DFT results

SbSO (I4/mmm), +2% uniaxial strain along [110] by HISS (remark: without LO-TO splitting) => highest-frequency Γ mode without LO–TO splitting 566 1/cm
VAg4 (C2/m) by r²SCAN => net spin moment 0.00 μB/atom